Compound & System & Functional & Remark & Log10 of the permeability in mol/(m s Pa) (dilute gas, 25 °C, median over 5 cells) & Log10 of the permeability in mol/(m s Pa) (dilute gas, 200 °C, median over 5 cells) & Log10 of the permeability in mol/(m s Pa) (dilute gas, 400 °C, median over 5 cells) \\
\hline
amorphous As2Se3 & one N2 molecule & transition-state theory on PBE0-D3(BJ) on r²SCAN+rVV10 geometries & not checked against measurements; a learned potential made the glass; uncertain by an order of magnitude or more; a real film may be far more permeable; in some cells one of the path's saddles is unconfirmed, so the barrier may be too low, or a lower path may be missing, or the top is approximate, as no saddle converged, or what the saddle joins is unconfirmed, or the barrier is only a lower bound for its path & -29.8 & -24.1 & -21.2 \\